{"compound": "W2NiB2 (tungsten nickel boride)", "space_group": "Immm", "system": "(010) surface plane, 4.5 Å slab", "method": "HSE12s", "remark": "doubtful: it includes the strain energy of another functional's geometry", "surface energy per unit area [J m-2]": 3.32}